First-principles data

InHf2GeTe2 (P-3m1) by r2SCAN+rVV10 → Wulff shape elongation 1, ECS flatness 2.4, Wulff area fraction of the main facet family 49 %, average surface energy of the equilibrium crystal shape 0.50 J m⁻², 5 nm particle formation energy -0.561 eV atom⁻¹, Wadell sphericity of the Wulff polyhedron 0.79
intermetallic Ni6IrPd (Fm-3m) by r2SCAN → mean atomic volume 11.7 Å^3/atom
LiInHfS4 (lithium indium hafnium sulfide) (P4122) by HSE06 → calculated E_gap 2.55 eV
Ca3SiO5 (P4/ncc) by r2SCAN → shear modulus 50 GPa, elastic modulus 115 GPa; vs experiment: Ca3SiO5 (phase not stated): Young's modulus = 135 GPa
intermetallic Lu2OsAl3(20-21) surface (P63/mmc) by r2SCAN → surface formation energy 1.77 J m⁻²
Bi2OF4 (Cmcm) by r2SCAN+rVV10 → layer exfoliation energy 34.7 meV/Å², non-dispersion part of the exfoliation energy 17.9 meV/Å²
ScAl3O6 (Pna21) by HSE06 → magnetization M 0.00 μB per atom
intermetallic ZrCo4Zn (F-43m) by the study of a magnetic slab (r2SCAN) → increase in the most magnetic element's local moment at the surface 0.12 Bohr magnetons
ThNiCu2 (R-3m), (10-17) surface, no spin by r2SCAN → surface formation energy 1.47 J m⁻²
PaPo2 (P-3m1) by r2SCAN+D4 → bulk modulus 19 GPa
ScZr2TaPbC3 (P63mc) by r2SCAN → E_f -0.85 eV atom⁻¹
Rb2SrTaO3N (Pc) by r2SCAN+rVV10 → calculated density 6.09 g/cm^3, ΔE vs. competing phases 98 meV atom⁻¹, cohesive energy of the solid 5.33 eV atom⁻¹